DFT results

We ran PBE on Mg₂SSe (R3m) and found that its volume per atom is 25 Å³ per atom.